Simulation summary

Compound; Theory; Remark; E_m of the substitutional Si–Ir vacancy pair along [1-10] [eV]; E_m of the substitutional Si–Ir vacancy pair along [33-2] [eV]
Si diffusion along the Σ11 (113)[1-10] symmetric tilt grain boundary in fcc Ir; r2SCAN meta-GGA; this method missed its lab check; 1.50; 2.02